DFT results

Q: What does r2SCAN give for silver replacing germanium at the Shockley partial of 90° character in Ge (#227) (Burgers vector 1/6⟨112⟩, line along ⟨110⟩, glide plane (111), core structure: glide set, with the double-period reconstruction, one defect per 16.1 Å of line)?
A: The Ag nearest-neighbour distance at the dislocation core (q = -1) is 2.47 Å, the Loewdin partial charge of the silver atom at the dislocation core, for overall defect charge -1 is 0.74 e, the lowest-energy site to core center distance (q = -1) is 1.0 Å and the excess Voronoi volume of its most stable site in the clean dislocation core, for charge state -1 is 2.6 %.

Q: What does r2SCAN give for Ag interstitial at the Lomer dislocation in Si (#227) (Burgers vector 1/2⟨110⟩, line along ⟨110⟩, glide plane (001), core structure: 5/7 ring, one defect per 15.4 Å of line) (remark: the crystal between the cell's cores is strongly sheared)?
A: The dNN(Ag), bulk, q = +1 is 2.50 Å and the q_Löwdin(Ag), bulk, defect charge +1 is 0.88 e.